Simulation summary

r²SCAN+D3(BJ) run on rhombohedral CsBrF2 in R-3m, -1.5% (0001) biaxial strain finished: theoretical Eg^dir = 3.666 eV
HSE06 run on tetragonal Al3NAs2 in I-4m2, +3% (001) biaxial strain finished: theoretical Eg^dir = 1.431 eV
r²SCANh run on rhombohedral Al2In2P3Sb in R3m finished: theoretical Eg^dir = 1.361 eV
HSE06 run on RbNa2P in R-3m finished: theoretical Eg^dir = 0.733 eV
RS-DDH run on monoclinic In3SiCN3 in Pm, constrained to the Ga3SiCN3 lattice finished: theoretical Eg^dir = 3.017 eV
revPBE0+SOC run on rhombohedral Sn2Pb3S3Se2 in R3m finished: theoretical Eg^dir = 1.308 eV
HSE06 run on Sc2Ga2AlAs5 in I-4m2 finished: theoretical Eg^dir = 1.490 eV, reciprocal of the direction-averaged inverse hole effective mass = 0.548 m_e
PBEsol run on hexagonal AlNaAsH in P63mc, constrained to the NaAlPH lattice finished: theoretical Eg^dir = 2.842 eV
PBEsol run on orthorhombic Al2BaTe4 in Cccm finished: theoretical Eg^dir = 1.599 eV
r²SCAN50 run on monoclinic LaAg5Ba2Se5S in Cm finished: theoretical Eg^dir = 4.633 eV
r²SCAN+rVV10 run on rhombohedral In2SeS in R3m finished: theoretical Eg^dir = 1.009 eV
PBEsol run on triclinic In2BiKI5Cl in P1 finished: theoretical Eg^dir = 1.941 eV